Computed values

Formula & System & Functional & Remark & lg(kf/s⁻¹) at 200 °C, site-normalised, unit coverages & lg(kf/s⁻¹) at 300 °C, site-normalised, unit coverages & lg(kf/s⁻¹) at 400 °C, site-normalised, unit coverages & log10 kb (s⁻¹ per site, unit coverages) at 300 °C \\
\hline
the reaction Me-amd* + NH3* → HMe-amd* + NH2* on Ru(10-15) & HMe-amd: N,N'-dimethylacetamidine, Me-amd: N,N'-dimethylacetamidinate & harmonic transition-state theory on rev-vdW-DF2 & this method missed its lab check on barriers & 3.8 & 5.1 & 6.0 & 5.8 \\